Simulation summary

We ran DFT-PBE on a sheet of InAl2GaSe6 (+2.4% biaxial strain in its plane) (remark: doubtful) and found that its valence band maximum below the vacuum level is 5.97 eV.
When a 2D form of TiSnS4 is calculated with PW91, the valence band maximum below the vacuum level is 6.46 eV.